DFT results

| Crystal | Case | Method | Remark | Work function φ [eV] |
|---|---|---|---|---|
| Ir5Cr | thin film exposing the (10-10) face, thickness ≈ 12 Å, indexed as {11-20} in the underlying hexagonal cell, Ni substituted for the outermost Ir | DFT (PBEsol) | - | 4.8 |
| ordered GaTe0.5S0.5 | point defect Ge_{Ga} (next to 1 Ga, 1 S and 2 Te) in a sheet, 1-in-16 replacement | r2SCAN meta-GGA | doubtful | 3.9 |